{"compound": "ordered Si₀.₅Ge₂.₅N₄", "space_group": "#6", "method": "GGA-PBE", "minimum distance from Ge to its nearest neighbors [angstrom]": 1.845, "distance from germanium to the furthest atom in its first coordination sphere [angstrom]": 1.896}
{"compound": "CaH₂GeO₄", "space_group": "#122", "method": "r2SCAN meta-GGA", "remark": "doubtful: two programs disagree under PBEsol", "minimum distance from Ge to its nearest neighbors [angstrom]": 1.762, "distance from germanium to the furthest atom in its first coordination sphere [angstrom]": 1.762}
{"compound": "ordered PtGe₀.₃₇₅Si₀.₆₂₅", "space_group": "#6", "method": "r2SCAN meta-GGA", "minimum distance from Ge to its nearest neighbors [angstrom]": 2.496, "distance from germanium to the furthest atom in its first coordination sphere [angstrom]": 2.949}
{"compound": "GeSi₂O₆", "space_group": "#21", "system": "ε = +2% along [001], all other strain components zero", "method": "GGA-PBE", "remark": "doubtful", "minimum distance from Ge to its nearest neighbors [angstrom]": 1.767, "distance from germanium to the furthest atom in its first coordination sphere [angstrom]": 1.767}